Calculated properties

- gaseous In(dmae), name: (2-dimethylaminoethoxo)indium: G0W0@ωB97X-D3(BJ)//ωB97X-D3(BJ) (remark: not checked against measurements) BE of occupied level 14 (levels counted from the highest, degeneracies grouped) 21.0 eV, BE of occupied level 15 (levels counted from the highest, degeneracies grouped) 23.2 eV, BE of occupied level 16 (levels counted from the highest, degeneracies grouped) 23.6 eV, BE of occupied level 17 (levels counted from the highest, degeneracies grouped) 23.8 eV, BE of occupied level 18 (levels counted from the highest, degeneracies grouped) 28.7 eV, BE of occupied level 19 (levels counted from the highest, degeneracies grouped) 29.4 eV
- gaseous Sb(vinyl)3, name: trivinylantimony: G0W0@ωB97X-D3(BJ)//ωB97X-D3(BJ) (remark: not checked against measurements) BE of occupied level 14 (levels counted from the highest, degeneracies grouped) 24.3 eV